a-InGaZnO4 (low density, 5.53 g/cc), Zn atom (bonded to 4 O; to 5 O without the defect; 2.66 Å from the defect) at an O vacancy holding one H (charge -1; as H on metal; the missing O was bonded to 1 In, 1 Ga and 2 Zn; nearest metals Ga at 1.9 Å, Zn at 2.0 Å, In at 2.2 Å, Zn at 2.7 Å and Ga at 3.5 Å) by DFT-r2SCAN (remark: not checked against measurements; a learned potential made the glass; it may ionize in a larger cell; metals trap two of the electrons, and in HSE06 such forms are almost never as stable as charge +1; without the cell's charged background, about 0.2 eV higher per unit of positive charge; with the core hole its sign may differ) => initial-state Zn 1s binding-energy shift (relative to its element's mean in the defect-free film) 0.07 eV, initial-state Zn 1s binding-energy shift (relative to the same atom without the defect) 0.17 eV